Computed values

Formula; Symmetry; System; Method; Remark; Binding energy (positive if they attract) (In_Hf(-1) + Cu_i(-1) + e⁻ → In_Hf–Cu_i(-3)) [eV]
monoclinic hafnium oxide; P2_1/c, monoclinic; defect pair of a Cu interstitial and In incorporated on the Hf sublattice; HSE06 hybrid DFT; "the host may rearrange around In_Hf–Cu_i(-3); some electrons of In_Hf–Cu_i(-3) may be the host's own; a lower state of In_Hf–Cu_i(-3) may be missing"; 0.49